DFT results

Calculations on Fe6GaSi (P4/mmm) with DFT-r2SCAN yield an electrons per atom (filled shells, Fe 3d) of 6.8, a band centre from the Fermi level (filled shells, Fe 3d) of -2.63 eV, an electrons per atom (filled shells, Ga 4s) of 1.3, a band centre from the Fermi level (filled shells, Ga 4s) of -7.92 eV, an electrons per atom (filled shells, Ga 4p) of 2.8 and a band centre from the Fermi level (filled shells, Ga 4p) of -3.97 eV.
Calculations on CaSnS2 (Pmn21) with r²SCAN shifted to the HSE06 gap yield a refractive index at 589 nm (along a) of 4.23, a refractive index at 589 nm (along b) of 3.03 and a refractive index at 589 nm (along c) of 4.07.